Computed values

formula; system; theory; remark; result
SiH3CH3* → SiH2CH3* + H* over Si-terminated Mo3Si(110) in the presence of 3.0 CO per nm²; surface cell area 1.35 nm²; RPBE//rev-vdW-DF2; -; "activation barrier from the adsorbed reactant 0.24 eV; reverse activation barrier from the separately adsorbed products 0.27 eV; energy of the transition state relative to the gas-phase reactant -0.46 eV; energy of the transition state less that on the clean surface, both relative to the gas -0.02 eV"
reaction Al(CH3)2Cl* → Al(CH3)2* + Cl* on Al-terminated γ-TiAl(110) precovered with 17.5 Al per nm²; surface cell area 1.37 nm²; optB88-vdW//rev-vdW-DF2; "the same calculation in rev-vdW-DF2 missed its lab check on clean surfaces' barriers; an adsorbed state may be short-lived"; activation barrier from the adsorbed reactant 0.32 eV
CH3C(CH)C(CH)CH3* → CH3C(C)C(CH)CH3* + H* on Al/Ru-terminated RuAl(110); -; RPBE//rev-vdW-DF2; -; activation barrier from the adsorbed reactant 0.13 eV
Rh(CH2CHCH2)3(a) → Rh(CH2CHCH2)2(a) + CH2CHCH2(a) on the rhodium (100) surface; -; r²SCAN+rVV10//rev-vdW-DF2; "the same calculation in rev-vdW-DF2 missed its lab check; a bond is so stretched that an adsorbate may be little more than its pieces; the path may not begin at the reactant's pose; it probably has a faster way to split; the saddle is mainly another motion than the bond's breaking; the top lies below the separated reactants or products"; activation barrier from the adsorbed reactant -0.15 eV
SiH3Cl* → SiH3* + Cl* over Si-terminated CoSi2(111) in the presence of 3.6 CO per nm²; surface cell area 1.12 nm²; optB88-vdW//rev-vdW-DF2; the same calculation in rev-vdW-DF2 missed its lab check on clean surfaces' barriers; "activation barrier from the adsorbed reactant 0.88 eV; reverse activation barrier from the separately adsorbed products 1.20 eV; energy of the transition state relative to the gas-phase reactant 0.39 eV; energy of the transition state less that on the clean surface, both relative to the gas -0.08 eV"
HCOOH* → COOH* + H* on Ru(0001) at a p-cymene precoverage of 0.6 nm⁻²; 1.59 nm² cell, cymene: p-cymene; optB88-vdW//rev-vdW-DF2; the same calculation in rev-vdW-DF2 missed its lab check on clean surfaces' barriers; "activation barrier from the adsorbed reactant 0.34 eV; reverse activation barrier from the separately adsorbed products 1.11 eV"
reaction AlH2(Me-amd)* → AlH(Me-amd)* + H* on Al-terminated Ni2Al3(10-11); Me-amd: N,N'-dimethylacetamidinate; r²SCAN+rVV10//rev-vdW-DF2; the same calculation in rev-vdW-DF2 missed its lab check; "activation barrier from the adsorbed reactant 0.85 eV; energy of the transition state relative to the gas-phase reactant -2.30 eV"
dissociation of adsorbed N2H4 into 2 adsorbed NH2 on Mo(110) with 7.1 preadsorbed CO per nm²; surface cell area 1.12 nm²; optB88-vdW//rev-vdW-DF2; the same calculation in rev-vdW-DF2 missed its lab check on clean surfaces' barriers; "activation barrier from the adsorbed reactant 0.56 eV; reverse activation barrier from the separately adsorbed products 2.86 eV; energy of the transition state less that on the clean surface, both relative to the gas -0.31 eV"
the reaction CHOH* → HCO* + H* on Mo/Si-terminated tetragonal MoSi2(110); -; rev-vdW-DF2; this method missed its lab check; activation barrier from the adsorbed reactant 0.41 eV
CHNH(a) → CNH(a) + H(a) on the Pt(111) facet; -; optB88-vdW//rev-vdW-DF2; the same calculation in rev-vdW-DF2 missed its lab check; activation barrier from the adsorbed reactant 1.11 eV
formation of Mo(PF3)3* and NH3* from Mo(NH3)(PF3)3* on the Mo/N-terminated (001) facet of β-phase Mo2N; -; r²SCAN+rVV10//rev-vdW-DF2; "the same calculation in rev-vdW-DF2 missed its lab check; the top lies below the separated reactants or products"; activation barrier from the adsorbed reactant -0.02 eV
the reaction Ir(C2H4)2(acac)* → Ir(C2H4)2* + acac* on Ir(111) precovered with 2.5 acac per nm²; 1.61 nm² cell, acac: acetylacetonate; RPBE//rev-vdW-DF2; "the barrier may be far too high, as the path may not begin at the reactant's lowest pose; the reactant is unbound in this method, so this means little"; activation barrier from the adsorbed reactant 4.17 eV
the reaction C2H5* → CH3CH* + H* on Al/Cu-terminated η2-CuAl(001) (axes b < c < a); -; optB88-vdW//rev-vdW-DF2; the same calculation in rev-vdW-DF2 missed its lab check; activation barrier from the adsorbed reactant 1.75 eV
dissociation SiHCl3* → SiHCl2* + Cl* on the mixed Ru/Si-terminated RuSi(110) surface (CsCl structure) precovered with 16.5 Ru atoms per nm²; surface cell area 0.97 nm²; r²SCAN+rVV10//rev-vdW-DF2; "the same calculation in rev-vdW-DF2 missed its lab check on clean surfaces' barriers; the program warned about an electronic state; an adsorbed state may be short-lived; it may split as it lands; the saddle is mainly another motion than the bond's breaking; further bonds break past the saddle"; activation barrier from the adsorbed reactant 0.08 eV
the reaction SiH2CH2CHCH2* → CH2CHCH2* + SiH2* on Ni/Si-terminated NiSi(010) (axes b < a < c); -; rev-vdW-DF2; this method missed its lab check; activation barrier from the adsorbed reactant 0.93 eV
reaction CH3* → CH2* + H* on Si-terminated TaSi2(10-12) precovered with 7.9 CH3 per nm²; surface cell area 1.53 nm²; rev-vdW-DF2; "this method missed its lab check on clean surfaces' barriers; the surface itself rearranges; the layer rearranges into a higher form than its reference, and a lower one may exist; the layer has a lower arrangement that the search missed"; activation barrier from the adsorbed reactant 0.56 eV
reaction Ti(N(CH3)2)3(Cp)* → Ti(CH3NCH2)(N(CH3)2)2(Cp)* + H* on Si-terminated C54-TiSi2(111) precovered with 3.3 N(CH3)2 per nm²; surface cell area 1.82 nm²; optB88-vdW//rev-vdW-DF2; "the same calculation in rev-vdW-DF2 missed its lab check on clean surfaces' barriers; the surface itself rearranges"; "activation barrier from the adsorbed reactant 1.38 eV; energy of the transition state relative to the gas-phase reactant 0.42 eV"
fragmentation of surface-bound HfCp(N(CH3)2)3 into Hf(N(CH3)2)3 and cyclopentadienyl adsorbates on the hafnium/nitrogen-terminated (100) facet of HfN; -; RPBE//rev-vdW-DF2; "a much lower path may exist; only an estimate, as no saddle converged; the reactant is unbound in this method, so this means little"; activation barrier from the adsorbed reactant 0.92 eV
cleavage of chlorine from surface-bound Al(C2H5)3Cl, with Al(C2H5)3 and Cl both staying adsorbed, on NiAl(100) terminated by aluminum; -; RPBE//rev-vdW-DF2; -; activation barrier from the adsorbed reactant 0.55 eV
reaction HCl* → Cl* + H* on Al/Rh-terminated RhAl(110) precovered with 8.9 O per nm²; surface cell area 1.01 nm²; r²SCAN+rVV10//rev-vdW-DF2; "the same calculation in rev-vdW-DF2 missed its lab check on clean surfaces' barriers; the surface itself rearranges; an adsorbed state may be short-lived; only a state on top of the layer, and a chemisorbed one may have been missed; the saddle has no imaginary mode on a rigid slab; may include a further rebuilding of the surface; the top lies below the separated reactants or products"; activation barrier from the adsorbed reactant -0.07 eV
the reaction Al(CH3)Br* → AlBr* + CH3* on Al-terminated D023-ZrAl3(110); -; r²SCAN+rVV10//rev-vdW-DF2; the same calculation in rev-vdW-DF2 missed its lab check; activation barrier from the adsorbed reactant 0.43 eV
the reaction Ta(NH2)F5* → Ta(NH2)F4* + F* on N-terminated ε-TaN(10-11); -; rev-vdW-DF2; "this method missed its lab check; a bond is so stretched that an adsorbate may be little more than its pieces"; activation barrier from the adsorbed reactant 0.08 eV
reaction Ni(CH2CHCH2)(Cp)* → Ni(Cp)* + CH2CHCH2* on Si-terminated NiSi2(111) precovered with 5.2 I per nm²; surface cell area 1.15 nm²; RPBE//rev-vdW-DF2; the reactant is unbound in this method, so this means little; activation barrier from the adsorbed reactant 0.71 eV
surface step SiH3CH3* → SiH2CH3* + H* on the Ni termination of δ-Ni2Si(100) (cell axes b < a < c) covered beforehand with 7.6 CH3 per nm²; surface cell area 1.05 nm²; optB88-vdW//rev-vdW-DF2; "the same calculation in rev-vdW-DF2 missed its lab check on clean surfaces' barriers; the layer rearranges into a higher form than its reference, and a lower one may exist; the search may have missed a lower arrangement of the layer; getting through the layer probably has a higher barrier"; "activation barrier from the adsorbed reactant 0.68 eV; energy of the transition state relative to the gas-phase reactant 0.35 eV"
reaction Pt(CH3)3(Cp)* → Pt(CH3)2(Cp)* + CH3* on Si-terminated PtSi(011) (axes b < a < c) precovered with 2.5 H per nm²; surface cell area 1.58 nm²; RPBE//rev-vdW-DF2; "only an estimate, as no saddle converged; the reactant is unbound in this method, so this means little"; activation barrier from the adsorbed reactant 0.63 eV
reaction SiH3CH3* → SiH2CH3* + H* on Si-terminated MnP-type RhSi(011) (axes b < a < c) precovered with 4.4 CH2CHCH2 per nm²; surface cell area 1.58 nm²; rev-vdW-DF2; "this method missed its lab check on clean surfaces' barriers; the barrier may be too high, as the path starts above the reactants' lowest state; the saddle is mainly another motion than the bond's breaking"; "activation barrier from the adsorbed reactant 0.72 eV; reverse activation barrier from the separately adsorbed products 1.18 eV; energy of the transition state relative to the gas-phase reactant 0.42 eV"